DFT results

the reaction SiC* → C* + Si* on Si-terminated tetragonal WSi2(112) was studied in harmonic transition-state theory on r²SCAN+rVV10//rev-vdW-DF2 (remark: the same calculation in rev-vdW-DF2 missed its lab check on barriers; the surface itself rearranges), where its log10 of the forward rate constant in s⁻¹ at 200 °C equals 0.1, its log10 of the forward rate constant in s⁻¹ at 300 °C equals 2.3, its log10 of the forward rate constant in s⁻¹ at 400 °C equals 3.9 and its 300 °C reverse rate constant per site at unit coverages, log10(k/s⁻¹) equals 9.0.
Oxygen in an interstitial position in wurtzite GaN (P63mc, hexagonal) (neutral point defects, number density 1·10²⁰ cm⁻³) was studied in HSE06 (partly with r²SCAN force constants) + T-matrix and Boltzmann transport (remark: the same calculation in r2SCAN missed its lab check), where its avg. phonon-defect scattering rate (ΔIFC only, f = 1 THz) equals 0.78 ns⁻¹, its avg. phonon-defect scattering rate (ΔIFC only, f = 1.5 THz) equals 5.7 ns⁻¹, its avg. phonon-defect scattering rate (ΔIFC only, f = 2 THz) equals 33 ns⁻¹, its avg. phonon-defect scattering rate (ΔIFC only, f = 3 THz) equals 94 ns⁻¹, its avg. phonon-defect scattering rate (ΔIFC only, f = 4 THz) equals 50 ns⁻¹ and its avg. phonon-defect scattering rate (ΔIFC only, f = 6 THz) equals 33 ns⁻¹.
An O atom (bonded to 1 In and 3 Zn at 1.94 to 2.14 Å) in low-density non-crystalline InGaZnO4 (mass density 5.24 g/cm³) (defect-free quenched configuration #6) was studied in r²SCAN with semicore states (remark: such values missed their lab check; a learned potential made the glass), where its electric quadrupole coupling constant C_Q of the O-17 nucleus equals 2.71 MHz.
Within r2SCAN meta-GGA, an O atom (bonded to 1 In, 1 Ga and 1 Zn at 1.85 to 2.07 Å) in In-Ga-Zn oxide (amorphous, 2:3:1 metal atomic ratio) (defect-free quenched configuration #2) (remark: such values missed their lab check; a learned potential made the glass) is found to have an electric quadrupole coupling constant C_Q of the O-17 nucleus of 6.51 MHz and an asymmetry η_Q of the quadrupole coupling tensor of 0.42.
the W(C2H5)Cl5···Zn(C2H5)Cl product complex formed by gas-phase ligand exchange between WCl6 and Zn(C2H5)2 (singlet spin state) was studied in ωB97X-D3(BJ), where its S − S(separated reactants) at 298 K and 1 bar equals -158.9 J/(mol K), its W–C bond length (additional bond between the reactants) equals 2.84 Å, its order of the additional tungsten-carbon bond between the two reacting species from Mayer analysis equals 0.12, its Cl–Zn bond length (additional bond between the reactants) equals 2.75 Å, its order of the additional chlorine-zinc bond between the two reacting species from Mayer analysis equals 0.16 and its sum of Hirshfeld charges on the atoms of the first reactant equals -0.18 e.
The reaction Si (adatom) + In (top layer) → Si (top layer) + In (adatom) (an adatom's exchange into the top layer) on clean InAs(110) (1.57 nm² cell) was studied in transition-state theory on HSE06-D3(BJ)//r²SCAN+rVV10 (remark: not checked against measurements), where its lg(k/s⁻¹) at 400 °C equals 8.9, its lg(k/s⁻¹) at 550 °C equals 9.6 and its lg(k/s⁻¹) at 700 °C equals 10.0.
A Ga atom (neighbours O at 1.83, 1.85, 1.87 and 1.94 Å; nearest metal Zn at 2.78 Å; 4.77 Å from the defect) at an O vacancy (charge +1; the missing O was bonded to 1 Ga and 2 Zn; nearest metals Zn at 1.6 Å, Ga at 2.0 Å, Zn at 2.2 Å, Ga at 3.2 Å and In at 3.6 Å) in In-Ga-Zn oxide (amorphous, 1:4:1 metal atomic ratio) was studied in LAK on r²SCAN geometries (remark: not checked against measurements; a learned potential made the glass; the isotropic part lacks core polarization; this form is never the stable one in HSE06), where its isotropic hyperfine coupling a_iso of gallium-69 equals 44.4 MHz, its ⁶⁹Ga hyperfine tensor eigenvalue closest to zero equals 42.0 MHz, its intermediate-magnitude principal component of the gallium-69 hyperfine interaction equals 42.1 MHz and its principal value of A(⁶⁹Ga) with the largest magnitude equals 49.2 MHz.
Within ωB97X-D3(BJ), the gas-phase ligand exchange Ru(C2H5)Cp(CO)2 + Si2H6 → RuHCp(CO)2 + CH3CH2SiH2SiH3 is found to have a ΔS of reaction at 1 bar and 298 K of 25.5 J/(mol K) and a zero-point energy correction to the reaction enthalpy of 1.2 kJ/mol.
Within RPBE at r²SCAN's lattice, As on Si's site next to interstitial O in alpha-quartz SiO2 (P3221) (charge 0, C1 symmetry, atom: the defect's O, with 1 As and 3 O as neighbours) is found to have a largest wavenumber from the one-atom partial Hessian (rest of the lattice frozen) of 696 1/cm.
Within self-consistent HSE06 on r²SCAN+rVV10 geometries, a short-circuited NiSi2(001)/HfO2(001)/NiSi2(001) capacitor with a ferroelectric Pca2_1 film and Ni-terminated electrodes (film thickness 8 cation planes, fluorite-structured NiSi2 strained in-plane to match the film, atomically sharp interfaces, single-domain state, P measured from cubic fluorite) (remark: the same calculation in HSE06 missed its lab check; the electrode is strained by up to 6.7%; a hybrid is unreliable in the metal) is found to have a Schottky barrier for electrons Φ_Bn (P away from the contact) of 3.59 eV, a Schottky barrier for electrons Φ_Bn (P toward the contact) of 3.47 eV, an E_F − E_V at the interface that the polarisation points away from of 2.56 eV and a φ_Bp at the interface where P points from the film into the electrode of 2.68 eV.
An O atom (neighbours Zn at 1.99 Å (which has 4 O), In at 2.18 Å (6 O), In at 2.20 Å (5 O), In at 2.20 Å (5 O); 2.79 Å from the defect) at an O vacancy holding one H (charge +1; as H on metal; the missing O was bonded to 3 In and 1 Zn; nearest metals Zn at 1.8 Å, In at 2.2 Å, In at 2.3 Å, In at 2.5 Å and In at 3.6 Å) in In-Ga-Zn oxide (amorphous, 5:1:3 metal atomic ratio) was studied in LAK on r²SCAN geometries (remark: such values missed their lab check; a learned potential made the glass; the sign means little, as η is near 1), where its electric quadrupole coupling constant C_Q of the O-17 nucleus equals -1.37 MHz and its asymmetry η_Q of the quadrupole coupling tensor equals 0.93.
interstitial hydrogen near the interface between amorphous HfO2 and the underlying amorphous Al2O3 (2.3 Å from interface 2 in a-HfO2, bonded to 1 O for q = +1 and to 2 Hf for q = -1) was studied in HSE06 hybrid DFT (remark: one site in one model), where its total spin magnetic moment (q = +1) equals 0.00 μ_B, its nearest-neighbor distance of the H atom, to O, charge state +1 equals 0.979 Å and its intrinsic atomic orbital (IAO) partial charge of H in charge state +1 equals 0.38 e.
Within HSE06 hybrid DFT, H substituting for S in free-standing monolayer 2H-WS2 is found to have a favored charge state with the Fermi energy at the gap centre of 0.00 e, a highest stable charge state of 1 e and a q_min (stable charge states) of -1 e.
Within ωB97M-V//ωB97X-D3(BJ), gaseous RhS2 (name: rhodium disulfide) (remark: the doublet is spin-contaminated, so the true gap may differ much; a ground state's spin is unsure; a species has a lower, rearranged form) is found to have an electronic spin-state splitting E_doublet − E_quartet of 0.00 eV.
a substitutional nitrogen impurity (N_O) in an amorphous oxide of In and Zn in the atomic ratio 1:3 (averaged over sites) was studied in DD-PBE0 (remark: a learned potential made the glass; not checked against measurements, and a related check on crystals missed), where its (+/−) defect level below the bottom of the conduction band equals 0.94 eV and its (+/−) defect level above the top of the valence band equals 1.82 eV.
A Zn atom (neighbours O at 1.93, 1.96, 2.16 and 2.30 Å; H at 1.65 Å; nearest metal Zn at 2.95 Å; 1.65 Å from the defect) at an O vacancy holding two H (charge +2; as one H on metal and a hydroxyl; the missing O was bonded to 1 In and 3 Zn; nearest metals Zn at 1.8 Å, In at 2.0 Å, Zn at 2.4 Å, Zn at 2.4 Å and In at 3.6 Å) in In-Ga-Zn oxide (amorphous, 5:1:6 metal atomic ratio) was studied in HSE06 on r²SCAN geometries (remark: such values missed their lab check; a learned potential made the glass; includes a lasting rearrangement of the glass), where its ⁶⁷Zn quadrupolar coupling constant C_Q equals -21.7 MHz and its asymmetry η_Q of the quadrupole coupling tensor equals 0.30.
the gas-phase reaction AlH2(EtCp) → AlH + EtCpH (EtCpH: 1-ethylcyclopentadiene) was studied in CCSD(T)//PBE0-D3(BJ) (remark: the same calculation in ωB97M-V missed its lab check on main-group barriers; a bond opens before this saddle, over an unknown barrier), where its activation enthalpy ΔH‡ at 298 K, one step equals 199.7 kJ/mol.
Within PBE0-D3(BJ)//ωB97X-D3(BJ), gaseous MoO(NH2)⁻ (triplet, anion of: amidooxomolybdenum) (remark: the singlet is spin-contaminated, so the true gap is probably about twice this) is found to have a S–T gap E_singlet − E_triplet (without ZPVE) of 0.28 eV.
Within ωB97M-V//ωB97X-D3(BJ), bond cleavage in gaseous GeCl2(OH)2⁻ yielding GeCl(OH)2⁻ and a neutral Cl atom (remark: not checked against measurements) is found to have a 0 K dissociation energy of 2.21 eV.
The reaction As-Se + H2O → As-OH + H-Se of one molecule with one As-Se bond in amorphous As2Se3 (at one 2.52 Å bond picked for a low transition state, with the attacked As bonded to 3 Se, and the leaving Se to 2 As at an angle of 87° to the bond) was studied in r²SCAN+rVV10 (remark: a learned potential made the glass), where its calculated band gap E_g at Γ of the pristine host (no molecule present) equals 1.42 eV, its calculated HOMO–LUMO gap of the reactant-complex cell at Γ equals 1.34 eV, its calculated electronic gap of the cell at k = 0 in the transition state (TS) equals 1.37 eV and its calculated product-state energy gap of the cell at the Gamma point equals 1.35 eV.
The reaction N-H* + HfCp(NMe2)3 → N-Hf(C5H5)(NMe2)2* + HNMe2 (HfCp(NMe2)3 = (cyclopentadienyl)tris(dimethylamido)hafnium) at a full inhibitor layer of acetic acid (bound by AcOH + NH2* → C2H3O2* + NH3; 4.3 per nm²) on amorphous Si3N4 with 4.3 NH2 and 4.3 NH per nm² (1.16 nm² cell) was studied in ωB97M-V//r²SCAN+rVV10 (remark: not checked against measurements; from a constrained structure, not a true saddle; its edge-sharing tetrahedra may be unusually reactive; one patch of a glass that a learned potential made; the slab has a lower form), where its apparent barrier (transition state vs. separated reactants) equals 0.89 eV, its activation barrier from the adsorbed state equals 1.89 eV and its increase in TS energy caused by the inhibitor, relative to the uninhibited surface, each at its best site equals 1.44 eV.
Within HSE06 on r²SCAN+rVV10 geometries, Ta impurity replacing Zr at the 180° DW on (010) in the polar o-phase (Pca2_1) of ZrO2 (Pbca-type wall (tetragonal X_2⁻ mode changes sign, polar layers in register), net charge +1, defect at fractional position (0, 0, 0) of the nonpolar parent, wall area 54 Å² per defect, wall migration by the shift-across path (O crosses the cation plane)) (remark: not checked against measurements; uncorrected for its images' field, which can attract the wall) is found to have an E_b (wall step through the defect, easier direction) of 0.886 eV, an energy barrier for the DW to step through the point defect, hard direction of motion of 0.894 eV, an overall barrier to wall passage through the defect, lower-barrier direction of 0.938 eV and a maximum cumulative energy rise as the domain wall passes the defect, harder direction of 0.940 eV.
Within r²SCAN+rVV10, isolated Sc atom on a suspended pristine 1T-ZrS2 monolayer (at the energy maximum along the penetration reaction coordinate) (remark: the spin state depends on the k-mesh) is found to have a Hirshfeld magnetic moment of Sc of 0.01 μ_B and a net spin magnetization of 1 μ_B.
An N atom (bonded to 2 H and C, and to Zr of the surface; donating an H bond to O) of intact adsorbed aniline on surface-hydroxylated m-ZrO2(-111) (4.5 OH_br/nm²) (areal coverage of 0.75 per square nanometer) was studied in HSE06 ΔSCF on r²SCAN+rVV10 geometries (remark: not checked against measurements; a bond of the surface opens), where its ΔE_B(N 1s) relative to N bound to 2 H and C in aniline vapor equals -0.82 eV.